First-principles data

[DFT (r2SCAN)] B2 ScRh (Pm-3m, No. 221): ρ(300 K) for 8 nm × 8 nm wire (r2SCAN, SOC-corrected where applicable) = 22.6 μΩ·cm, electron transport relaxation time τtr at 300 K (Drude model, r2SCAN, incl. any SOC correction) = 65.6 fs, phonon-limited resistivity at 77 K from the Ziman formula (r2SCAN, including any spin-orbit correction) = 0.52 μΩ·cm, plasma frequency ωp (r²SCAN, with any spin-orbit correction) = 4.53 eV, temperature coefficient of the phonon-limited resistivity at 300 K (r2SCAN, with any spin-orbit correction) = 0.370 % per K, resistivity anisotropy ρ_max/ρ_min (r2SCAN, with any spin-orbit correction) = 1.00